Simulation summary

crystal	space group	system	functional	result
Cu9 K1 Mg1 Mn1 S13 Sb4	No. 5	-	HSE06	theoretical VBM–CBM gap 1.9 eV
Al1 Cu1 P2 Se6	No. 146	-	HSE06	theoretical minimum vertical gap between the valence and conduction bands 2.31 eV; theoretical band-gap energy (incl. SOC) 2.19 eV
Mg4Ti7O13(BO3)	P1	-	r2SCAN+U	volume 11 Å3/atom
Gd2 Mn2 O7	No. 4	-	r2SCAN	formation energy per atom -2.8 eV/atom
NiCu5Ge2	P4/mmm	-	r2SCAN	volume 12 Å3/atom
Be1 O6 V2	No. 2	-	r2SCAN+U	theoretical VBM–CBM gap 3.2 eV
Al1 Ge2 Se3 Zr3	No. 59	-	r2SCAN	theoretical VBM–CBM gap 0.0 eV
NaHg2AlO4	P-421c	-	r2SCAN+rVV10	formation energy per atom -1.6 eV/atom
As32 Eu1 In30 Sn1	No. 215	-	r2SCAN+rVV10	density 5.57 g/cm³; energy relative to competing phases 29 meV atom⁻¹; cohesion energy 3.22 eV/atom; total density of states (TDOS) at E_F 0.06 per eV per atom
NaW4Si9P15	P-3m1	-	r2SCAN+rVV10	density 4.30 g/cm³; energy relative to competing phases 34 meV atom⁻¹; cohesion energy 4.81 eV/atom
Ta3NbW2Re4	I4/mmm	(116) surface	r2SCAN	surface energy 3.7 J/m²
melilite-type Ba2MgGe2O7	-	-	r2SCAN+rVV10	bulk elastic modulus 84 GPa